Computed values

Sn3Pd2Co6Sb in Pmm2 by PBEsol => atomic volume 15.7 Å³ per atom
PbCuAu2Te4 in I-42m by r²SCAN => D(E) averaged from about 0.2 eV below to about 0.2 eV above E_F 0.509 states/eV per atom, G_VRH 12.09 GPa, Young's modulus (Voigt–Reuss–Hill average) 33.65 GPa, elastic tensor component C11 61.63 GPa, elastic tensor component C12 45.75 GPa, elastic tensor component C13 47.93 GPa